Simulation summary

Calculations on the reaction Mo(OH)Cl3* → MoCl3* + OH* on Mo(110) with harmonic transition-state theory on rev-vdW-DF2 (remark: this method missed its lab check on barriers; the path may rise further; only an estimate, as no saddle converged; further bonds break past the saddle) yield a log10 of the forward rate coefficient in s⁻¹ at 200 °C of 8.7, a log10 of the forward rate coefficient in s⁻¹ at 300 °C of 9.5, a log10 of the forward rate coefficient in s⁻¹ at 400 °C of 10.2 and a log₁₀(k_−1/s⁻¹), reverse step, per site with θ = 1 for each reacting adsorbate, T = 300 °C of 13.1. With harmonic transition-state theory on rev-vdW-DF2, we obtain for SiCl3* → SiCl2* + Cl* on Rh(211) (remark: this method missed its lab check on barriers; no saddle was found on the path) a log10 of the forward rate coefficient in s⁻¹ at 200 °C of 12.1, a log10 of the forward rate coefficient in s⁻¹ at 300 °C of 12.3, a log10 of the forward rate coefficient in s⁻¹ at 400 °C of 12.5 and a log₁₀(k_−1/s⁻¹), reverse step, per site with θ = 1 for each reacting adsorbate, T = 300 °C of 2.4. With harmonic transition-state theory on r²SCAN+rVV10//rev-vdW-DF2, we obtain for the reaction Al(dmap)I* → Al(dmap)* + I* on Al-terminated θ-CuAl2(001) (dmap: 1-dimethylamino-2-propoxide) (remark: the same calculation in rev-vdW-DF2 missed its lab check on barriers) a log10 of the forward rate coefficient in s⁻¹ at 200 °C of 8.4, a log10 of the forward rate coefficient in s⁻¹ at 300 °C of 9.1 and a log10 of the forward rate coefficient in s⁻¹ at 400 °C of 9.6. With harmonic transition-state theory on r²SCAN+rVV10//rev-vdW-DF2, we obtain for the surface reaction SiHCH3* → SiCH3* + H* on the Si-terminated PtSi(011) surface (axes b < a < c) (remark: the same calculation in rev-vdW-DF2 missed its lab check on barriers) a log10 of the forward rate coefficient in s⁻¹ at 200 °C of 8.3, a log10 of the forward rate coefficient in s⁻¹ at 300 °C of 9.1, a log10 of the forward rate coefficient in s⁻¹ at 400 °C of 9.6 and a log₁₀(k_−1/s⁻¹), reverse step, per site with θ = 1 for each reacting adsorbate, T = 300 °C of 4.7. With harmonic transition-state theory on r²SCAN+rVV10//rev-vdW-DF2, we obtain for the elementary step SiH3SiHSiH3* + * → SiH3SiH* + SiH3* on tetragonal MoSi2(112) with Si termination (remark: the same calculation in rev-vdW-DF2 missed its lab check on barriers; the saddle is mainly another motion than the bond's breaking) a log10 of the forward rate coefficient in s⁻¹ at 200 °C of 6.5, a log10 of the forward rate coefficient in s⁻¹ at 300 °C of 7.5, a log10 of the forward rate coefficient in s⁻¹ at 400 °C of 8.2 and a log₁₀(k_−1/s⁻¹), reverse step, per site with θ = 1 for each reacting adsorbate, T = 300 °C of 2.3. Calculations on the reaction cyclo[CCHCH2CHCHCHCHCH]* → cyclo[CCCH2CHCHCHCHCH]* + H* on Cu(111) with harmonic transition-state theory on optB88-vdW//rev-vdW-DF2 (remark: the same calculation in rev-vdW-DF2 missed its lab check on barriers) yield a log10 of the forward rate coefficient in s⁻¹ at 200 °C of 2.8, a log10 of the forward rate coefficient in s⁻¹ at 300 °C of 4.7, a log10 of the forward rate coefficient in s⁻¹ at 400 °C of 6.1 and a log₁₀(k_−1/s⁻¹), reverse step, per site with θ = 1 for each reacting adsorbate, T = 300 °C of 6.3. With harmonic transition-state theory on r²SCAN+rVV10//rev-vdW-DF2, we obtain for *C2H2 → *CHC + *H on NbSi2(10-12) (Si-terminated) (remark: the same calculation in rev-vdW-DF2 missed its lab check on barriers) a log10 of the forward rate coefficient in s⁻¹ at 200 °C of 2.9, a log10 of the forward rate coefficient in s⁻¹ at 300 °C of 4.7, a log10 of the forward rate coefficient in s⁻¹ at 400 °C of 5.9, a log₁₀(k_−1/s⁻¹), reverse step, per site with θ = 1 for each reacting adsorbate, T = 300 °C of 3.0 and a base-10 logarithm of the reactive sticking coefficient at 300 °C of 0.0. With harmonic transition-state theory on rev-vdW-DF2, we obtain for the reaction Ta(NH2)Cp(CO)* → Ta(NH2)(Cp)* + CO* on N-terminated ε-TaN(10-11) (remark: this method missed its lab check on barriers) a log10 of the forward rate coefficient in s⁻¹ at 200 °C of -4.1, a log10 of the forward rate coefficient in s⁻¹ at 300 °C of -1.1, a log10 of the forward rate coefficient in s⁻¹ at 400 °C of 1.1 and a log₁₀(k_−1/s⁻¹), reverse step, per site with θ = 1 for each reacting adsorbate, T = 300 °C of 5.1. With harmonic transition-state theory on RPBE//rev-vdW-DF2, we obtain for the reaction Co(CH3CH(CH3)NC(CH2)NCH(CH3)CH3)(iPr-amd)* → Co(iPr-amd)* + CH3CH(CH3)NC(CH2)NCH(CH3)CH3* on Si-terminated CoSi2(111) (iPr-amd: N,N'-diisopropylacetamidinate) a log10 of the forward rate coefficient in s⁻¹ at 200 °C of 8.5, a log10 of the forward rate coefficient in s⁻¹ at 300 °C of 9.3, a log10 of the forward rate coefficient in s⁻¹ at 400 °C of 9.9 and a log₁₀(k_−1/s⁻¹), reverse step, per site with θ = 1 for each reacting adsorbate, T = 300 °C of -11.0. With harmonic transition-state theory on RPBE//rev-vdW-DF2, we obtain for the reaction CH3N(CH)CH3* → CH3N(C)CH3* + H* on Al/Ni-terminated NiAl(110) a log10 of the forward rate coefficient in s⁻¹ at 200 °C of 9.5, a log10 of the forward rate coefficient in s⁻¹ at 300 °C of 10.4, a log10 of the forward rate coefficient in s⁻¹ at 400 °C of 11.1 and a log₁₀(k_−1/s⁻¹), reverse step, per site with θ = 1 for each reacting adsorbate, T = 300 °C of 5.7. With harmonic transition-state theory on optB88-vdW//rev-vdW-DF2, we obtain for the reaction Ti(C2H5)I3* → TiI3* + C2H5* on Al-terminated γ-TiAl(110) (remark: the same calculation in rev-vdW-DF2 missed its lab check on barriers) a log10 of the forward rate coefficient in s⁻¹ at 200 °C of 8.6, a log10 of the forward rate coefficient in s⁻¹ at 300 °C of 9.4, a log10 of the forward rate coefficient in s⁻¹ at 400 °C of 10.0 and a log₁₀(k_−1/s⁻¹), reverse step, per site with θ = 1 for each reacting adsorbate, T = 300 °C of 9.0. Calculations on BH2F* → BHF* + H* on Ru(0001) with harmonic transition-state theory on RPBE//rev-vdW-DF2 (remark: a bond is so stretched that an adsorbate may be little more than its pieces; a reactant or product has no intact minimum) yield a log10 of the forward rate coefficient in s⁻¹ at 200 °C of 12.4, a log10 of the forward rate coefficient in s⁻¹ at 300 °C of 12.6 and a log10 of the forward rate coefficient in s⁻¹ at 400 °C of 12.7.